Simulation summary

* MgMoN2 (No. 194), terbium dopant on a magnesium site: r2SCAN with HSE06 band edges (remark: further charges may be stable; 4f levels left out) (+/0) CTL above the VBM 1.20 eV, (+/0) CTL below the CBM 0.04 eV
* quartz (silicon dioxide) (No. 154), pair made of a boron dopant on a silicon site and a boron dopant on a silicon site: PBE0 (remark: the host may rearrange around B_Si–B_Si(0)) (0/-) CTL above the VBM 3.62 eV